crystal & theory & remark & result \\
\hline
a-ZrO$_{2}$ with a crystalline Hf$_{3}$VN$_{4}$ overlayer & DFT (r2SCAN) & a learned potential made the glass; this method failed its lab check & WF_eff 3.532 eV \\
a-HfO$_{2}$ with a Pd$_{3}$Be overlayer & DFT (r2SCAN) & a learned potential made the glass; this method failed a lab check: effective work function on HfO₂ & WF_eff 4.671 eV \\
a-Al$_{2}$O$_{3}$ with a largely disordered LaPt overlayer, with 4.5 O/nm² at the interface & DFT (r2SCAN) & a learned potential made the glass; this method failed its lab check & WF_eff 3.374 eV \\
a-HfSiO$_{4}$ with a largely disordered Zr$_{3}$Rh overlayer & DFT (r2SCAN) & a learned potential made the glass; this method failed its lab check & WF_eff 4.092 eV \\
Fe3Al on amorphous Al2O3 & DFT (r2SCAN) & a learned potential made the glass; this method failed a lab check: effective work function on HfO₂ & WF_eff 4.087 eV \\
a-ZrO$_{2}$ with a crystalline MoWC$_{2}$ overlayer, with 4.5 O/nm² at the interface & DFT (r2SCAN) & a learned potential made the glass; this method failed its lab check & WF_eff 4.315 eV \\
a-ZrO$_{2}$ with a BiGa overlayer & DFT (r2SCAN) & a learned potential made the glass; this method failed a lab check: effective work function on HfO₂ & WF_eff 3.961 eV \\
a-HfO$_{2}$ with a crystalline Ti$_{3}$Os overlayer, with 7 O/nm² at the interface & DFT (r2SCAN) & a learned potential made the glass; this method failed its lab check & WF_eff 3.874 eV \\
a-Al$_{2}$O$_{3}$ with a crystalline Pt$_{3}$Nb overlayer, with 2 O/nm² at the interface & DFT (r2SCAN) & a learned potential made the glass; this method failed its lab check & WF_eff 5.451 eV \\
a-ZrO$_{2}$ with a crystalline Zr$_{3}$ScN$_{4}$ overlayer, with 4.5 O/nm² at the interface & DFT (r2SCAN) & a learned potential made the glass; this method failed its lab check & WF_eff 3.906 eV \\
Hf3Sb on amorphous ZrO2 & DFT (r2SCAN) & a learned potential made the glass; this method failed a lab check: effective work function on HfO₂ & WF_eff 3.698 eV \\
a-SiO$_{2}$ with a Cr$_{3}$Pt overlayer & DFT (r2SCAN) & a learned potential made the glass & WF_eff 4.303 eV; separated-electrode WF 4.390 eV; unrelaxed work of adhesion 1.066 J/m² \\
a-ZrO$_{2}$ with a crystalline TiYC$_{2}$ overlayer & DFT (r2SCAN) & a learned potential made the glass; this method failed its lab check & WF_eff 3.595 eV \\
a-ZrO$_{2}$ with a crystalline Mo$_{3}$HfN$_{4}$ overlayer, with 2 O/nm² at the interface & DFT (r2SCAN) & a learned potential made the glass; this method failed its lab check & WF_eff 4.237 eV \\
a-ZrO$_{2}$ with a Ca$_{3}$Y overlayer & DFT (r2SCAN) & a learned potential made the glass; this method failed a lab check: effective work function on HfO₂ & WF_eff 3.568 eV \\
crystalline W on amorphous HfSiO4 with 4.5 O/nm² between them & DFT (r2SCAN) & a learned potential made the glass; this method failed its lab check & WF_eff 4.537 eV \\